Computed values

| compound | space group | case | theory | remark | result |
|---|---|---|---|---|---|
| Ag<sub>3</sub>Al<sub>5</sub> | Cm | - | phonons alone in r2SCAN, at 300 K | - | mean free path of electrons at 300 K in r2SCAN 21.1 nm |
| InSbS | C2/m | - | a photodiode's simulation (drift-diffusion, with HSE06's gap and carriers and r2SCAN+rVV10's spectrum) | - | bandwidth-efficiency product 0.00 GHz; quantum efficiency at 980 nm 0.00 % |
| stannite-type Cu<sub>2</sub>MgSnS<sub>4</sub> | - | - | Boltzmann equation in r2SCAN | - | share of the lattice thermal conductivity that is tunnelling between modes at 300 K by the Boltzmann equation in r2SCAN 2.49 %; ratio of the best direction's lattice thermal conductivity to the worst's at 300 K by the Boltzmann equation in r2SCAN 1.11; lattice thermal conductivity in its worst direction at 300 K by the Boltzmann equation in r2SCAN 5.36 W/(m K); mean width of the phonons, as a share of their frequency, at 300 K by the Boltzmann equation in r2SCAN 3.36 %; mean lattice thermal conductivity at 300 K by the Boltzmann equation in r2SCAN 5.75 W/(m K); mean lattice thermal conductivity in r2SCAN at 300 K in grains of 20 nm 1.34 W/(m K) |
| Ti<sub>2</sub>Rh<sub>3</sub> | I4/mmm | - | anisotropic Eliashberg theory in r2SCAN | - | superconducting temperature by anisotropic Eliashberg theory in r2SCAN, with any correction for spin-orbit coupling 2.3 K |
| Ti<sub>6</sub>CN<sub>2</sub> | P4<sub>2</sub>/mnm | (113) face | r²SCAN | - | surface energy 2.6 J/m2 |
| CuBTeSe | Cc | - | DD-r2SCANH with spin-orbit coupling | - | excess of the least direct gap over the band gap by DD-r2SCANH 0.00 eV |
| GeSbTe<sub>3</sub> | R3m | - | r2SCAN+rVV10 | - | magnetic moment 0.0 μB/atom |
| TlSc<sub>4</sub>S<sub>3</sub> | P6<sub>3</sub>/mmc | - | r²SCAN | - | formation energy -1.7 eV/atom |
| orthorhombic perovskite ScAlO<sub>3</sub> | - | (112) face | r²SCAN | - | ionization potential 6.8 eV |
| Ag<sub>2</sub>Si | Fm-3m | - | r²SCAN | - | shear modulus 30 GPa; Young's modulus 82 GPa |
| HfRh<sub>3</sub>Ge<sub>2</sub> | P6<sub>3</sub>/mmc | - | r²SCAN | - | bulk modulus 208 GPa |
| MgPt<sub>5</sub>Be<sub>4</sub> | P4/mmm | - | r²SCAN | - | magnetic moment 0.0 μB/atom |
| Sc<sub>3</sub>Ge<sub>7</sub> | Cmmm | - | r²SCAN | - | magnetic moment 0.0 μB/atom |
| Mg<sub>2</sub>NiTa<sub>2</sub>O<sub>8</sub> | C2/m | - | r²SCAN | the magnetic order is undecided | magnetic moment 0.2 μB/atom |
| Ta<sub>2</sub>Ga | I4/mcm | (111) face | r²SCAN | - | surface energy 2.6 J/m2 |
| ScTiO | P3m1 | - | r²SCAN | - | volume 14 Å³/atom |